Calculated properties

Ru(CH2CHCHCH2)(PhEt) adsorbed on Ru(0001) precovered with 1.3 PhEt per nm², 1.59 nm² cell, PhEt: ethylbenzene | RPBE//rev-vdW-DF2 (remark: the same calculation in rev-vdW-DF2 missed its lab check on clean surfaces; an adsorbate's ring lies on the surface, and has nearly left its metal; a bond is so stretched that an adsorbate may be little more than its pieces) | change in adsorption energy from the clean surface (positive if weaker) 1.45 eV
HCOOH adsorbed on Mo(110) precovered with 1.7 (CH3)3CN per nm², 1.75 nm² cell | RPBE//rev-vdW-DF2 (remark: the same calculation in rev-vdW-DF2 missed its lab check on clean surfaces; the clean surface's cell may differ in width) | change in adsorption energy from the clean surface (positive if weaker) 0.03 eV
CH2(ad) on a Rh(111) slab preloaded with 1.9 acac ligands per nm², 1.57 nm² cell, acac: acetylacetonate | optB88-vdW//rev-vdW-DF2 (remark: the same calculation in rev-vdW-DF2 missed its lab check on clean surfaces; the clean surface's cell may differ in width) | change in adsorption energy from the clean surface (positive if weaker) 0.11 eV